Calculations on aniline adsorbed on W(110), with half a layer of O in threefold hollows (2×1) (coverage 0.88 per nm², intact) with r²SCAN+rVV10 yield a shortest bond from adsorbate N to surface W of 2.36 Å, a largest change in C-N bond length on adsorption of 0.053 Å and a largest change in N-H bond length on adsorption of 0.012 Å.